At the MACE-MPA-0 (machine-learned potential) level, Hf3ZrTeS4Se3 (Cm) (remark: doubtful: it includes the strain energy of another functional's geometry) shows an energy relative to the composition-weighted average of Hf₃ZrS₅Se₃ and Hf₃ZrTe₅Se₃ in their Cm forms of 1.035 meV per atom.